{"compound": "hydroxylated α-cristobalite SiO2(101) with 4.9 single silanols per nm²", "system": "reaction O-Mg(C5H5)* + H2O + H2O → O-Mg(OH)* + CpH + H2O (co-reactant's ligand exchange; following O-H* + MgCp2 → O-Mg(C5H5)* + CpH; the grafted Mg is bonded to one O and one OH of the surface), 1.63 nm² cell", "method": "RPBE//r²SCAN+rVV10", "remark": "not checked against measurements", "E_coads of both molecules before reaction, negative = bound [eV]": -1.01, "energy of the separated products relative to the separated reactants [eV]": -0.24, "pre-desorption reaction energy, from separated reactants to adsorbed products [eV]": -0.75, "total desorption energy of the two gaseous products [eV]": 0.51}
{"compound": "gas-phase reaction Ir(CH2CHCH2)(CO)3 → Ir(CH2CHCH2)(CO)2 + CO", "method": "r²SCAN+rVV10//PBE0-D3(BJ)", "remark": "not checked against measurements", "molar enthalpy of reaction at 298 K [kJ mol⁻¹]": 92.0}
{"compound": "ZnO with the flat-layer hexagonal structure, held unbuckled", "system": "stress-free", "method": "HSE06 on r²SCAN+rVV10 geometries", "remark": "not checked against measurements", "valence band edge relative to the wurtzite VBM, with levels aligned at the anions [eV]": -0.15, "conduction band edge position relative to the wurtzite conduction band edge, aligned at the anions [eV]": 0.04}
{"compound": "monoclinic HfO2(010) between TiN(001) electrodes", "system": "Hf atom (bonded to 4 O at 1.94 to 2.08 Å and 1 F at 2.06 Å; bonded to the added F; 3.4 Å into the monoclinic HfO2(010) from the electrode's outer plane) at interstitial F (2.0 Å into the monoclinic HfO2(010) from the electrode's outer plane) in a stack", "method": "DFT (r2SCAN)", "remark": "one small model of the interface; the stack has a lower, rebuilt form; includes a wider rearrangement of the stack; atoms move off their sites", "q_Bader(Hf) in the ground state [e]": 2.65, "electron accumulation on the atom upon its core ionization, counted over bands within approx. 1 eV of the Fermi level": 0.63}